Calculated properties

KNaS (Pnma) (on the lattice of KCuS) was studied in PET-OMAD-S (machine-learned potential), where its min. optical phonon freq. at Γ (imag. as negative) equals -159.4 1/cm.
tetragonal Ir$_{2}$CuZn (P4mm) (+1.5% axial strain in the [100] direction) was studied in DFT (r2SCAN), where its min. optical phonon freq. at Γ (imag. as negative) equals 113.7 1/cm.
Within PET-OMat-S (machine-learned potential), Sc3VP4 (P3m1) is found to have a min. optical phonon freq. at Γ (imag. as negative) of 116.1 1/cm.
orthorhombic WRu$_{2}$Cu (Pmmm) was studied in hybrid DFT (HSE06), where its min. optical phonon freq. at Γ (imag. as negative) equals 77.03 1/cm.
Within PET-OMat-S (machine-learned potential), tetragonal FeAlGe (P4/nmm) (applied [110]–[001] shear of +2.25%) is found to have a min. optical phonon freq. at Γ (imag. as negative) of 147.8 1/cm.
Within DFT (r2SCAN), hexagonal BaAgSn (P$\bar{6}$m2) is found to have a min. optical phonon freq. at Γ (imag. as negative) of 86.00 1/cm.
tetragonal LuRhAu$_{2}$ (P4/mmm) (lattice fixed to that of ScRhAu$_{2}$) was studied in DFT (r2SCAN), where its min. optical phonon freq. at Γ (imag. as negative) equals 108.5 1/cm.
tetragonal Pt$_{2}$CuSi (P4/mmm) was studied in MACE-MPA-0 (machine-learned potential), where its min. optical phonon freq. at Γ (imag. as negative) equals 37.95 1/cm.
Ca3S2Se (P-3m1) was studied in PET-OMat-S (machine-learned potential), where its min. optical phonon freq. at Γ (imag. as negative) equals 104.7 1/cm.
trigonal BaAl$_{2}$Si$_{2}$O$_{8}$ (P$\bar{3}$) was studied in DFT (PBEsol), where its min. optical phonon freq. at Γ (imag. as negative) equals 82.99 1/cm.
tetragonal CuPS$_{3}$ (P4$_{2}$/mnm) was studied in DFT (PBEsol), where its min. optical phonon freq. at Γ (imag. as negative) equals 39.11 1/cm.
Within DFT (PBEsol), orthorhombic WSnO$_{4}$ ((001) in-plane biaxial strain of +1%) is found to have a min. optical phonon freq. at Γ (imag. as negative) of 26.90 1/cm.
Within DFT (LDA), γ-InSe (R3m) (applied [1$\bar{1}$00]–[11$\bar{2}$0] shear of +1.12%) is found to have a min. optical phonon freq. at Γ (imag. as negative) of 39.21 1/cm.
rhombohedral Y$_{6}$WO$_{12}$ (R$\bar{3}$) ((11$\bar{2}$0) in-plane biaxial strain of -1.5%) was studied in DFT (r2SCAN), where its min. optical phonon freq. at Γ (imag. as negative) equals 111.2 1/cm, its orientationally averaged electronic relative permittivity ε$_{r}$,∞ equals 4.232 and its n$_{∞}$ (orientational average) equals 2.057.
Within DFT (PBEsol), rhombohedral Ba$_{2}$AgGa (R3m) is found to have a min. optical phonon freq. at Γ (imag. as negative) of 57.43 1/cm.
Within DFT (PBEsol), tetragonal RbAgH$_{3}$ (I4/mmm) is found to have a min. optical phonon freq. at Γ (imag. as negative) of 58.81 1/cm.
Within PET-MAD-S 1.6 (machine-learned potential), triclinic AgCuCdSnSeS$_{3}$ (P1) ((010) in-plane biaxial strain of -1.5%) is found to have a min. optical phonon freq. at Γ (imag. as negative) of 35.38 1/cm.
InAl3N4 (Amm2) (+1.5% biaxial strain in the (001) plane) was studied in DFT (r2SCAN), where its min. optical phonon freq. at Γ (imag. as negative) equals 143.2 1/cm, its directionally averaged lattice thermal conductivity κ$_{L}$ at 300 K equals 79.05 W m-1 K-1 and its average lattice thermal conductivity of the isotopically pure crystal at 300 K equals 79.54 W m-1 K-1.
Within PET-MAD-S 1.6 (machine-learned potential), RbKAu2SeS (Amm2) is found to have a min. optical phonon freq. at Γ (imag. as negative) of 32.50 1/cm.
Within hybrid DFT (HSE06), monoclinic Pd$_{5}$Pb (C2/m) is found to have a min. optical phonon freq. at Γ (imag. as negative) of 77.43 1/cm.
SnGe2SiO8 (P2/m) was studied in DFT (PBEsol), where its min. optical phonon freq. at Γ (imag. as negative) equals 143.3 1/cm, its orientationally averaged electronic relative permittivity ε$_{r}$,∞ equals 4.316 and its n$_{∞}$ (orientational average) equals 2.077.
Within DFT (PBEsol), orthorhombic KSrI$_{3}$ (Cmcm) (external pressure of 8 GPa) is found to have a min. optical phonon freq. at Γ (imag. as negative) of 36.32 1/cm, an orientationally averaged electronic relative permittivity ε$_{r}$,∞ of 4.895 and a n$_{∞}$ (orientational average) of 2.212.
LaHg3Al (I4mm) was studied in DFT (r2SCAN), where its min. optical phonon freq. at Γ (imag. as negative) equals 33.87 1/cm.
Within DFT (r2SCAN), chalcopyrite CdSnAs$_{2}$ (I$\bar{4}$2d) is found to have a min. optical phonon freq. at Γ (imag. as negative) of 44.46 1/cm.
tetragonal Rb$_{2}$GeF$_{4}$Br$_{2}$ (I4/mmm) ((100) in-plane biaxial strain of +1.5%) was studied in DFT (PBEsol), where its min. optical phonon freq. at Γ (imag. as negative) equals 36.16 1/cm, its orientationally averaged electronic relative permittivity ε$_{r}$,∞ equals 2.339 and its n$_{∞}$ (orientational average) equals 1.529.
Within DFT (LDA), MgPbSSe (P-6m2) is found to have a min. optical phonon freq. at Γ (imag. as negative) of 39.05 1/cm.
monoclinic Na$_{2}$Ag$_{3}$Br$_{5}$ (C2/m) was studied in DFT (PBEsol), where its min. optical phonon freq. at Γ (imag. as negative) equals 39.26 1/cm, its orientationally averaged electronic relative permittivity ε$_{r}$,∞ equals 4.784 and its n$_{∞}$ (orientational average) equals 2.187.
Within PET-OMat-S (machine-learned potential), rhombohedral Cd4SSeTe2 (R3m) is found to have a min. optical phonon freq. at Γ (imag. as negative) of 25.16 1/cm, a directionally averaged lattice thermal conductivity κ$_{L}$ at 300 K of 3.069 W m-1 K-1, a κ$_{lat}$ ⊥ c at 300 K of 3.382 W m-1 K-1, a c-axis κ$_{lat}$ at 300 K of 2.442 W m-1 K-1 and an average lattice thermal conductivity of the isotopically pure crystal at 300 K of 3.103 W m-1 K-1.
orthorhombic WMoAl$_{2}$ (Pmmm) was studied in optPBE-vdW, where its min. optical phonon freq. at Γ (imag. as negative) equals -105.5 1/cm.
tetragonal Ti$_{2}$VSi$_{2}$ (P4/mbm) (-0.5% axial strain in the [110] direction) was studied in hybrid DFT (HSE06), where its min. optical phonon freq. at Γ (imag. as negative) equals 148.5 1/cm.
Within MACE-MPA-0 (machine-learned potential), tetragonal GdSnN (P4/nmm) is found to have a min. optical phonon freq. at Γ (imag. as negative) of 10.69 1/cm.
monoclinic Ag$_{2}$Ga$_{2}$SSe$_{3}$ (C2) ((001) in-plane biaxial strain of +1.6%) was studied in N12, where its min. optical phonon freq. at Γ (imag. as negative) equals 26.61 1/cm.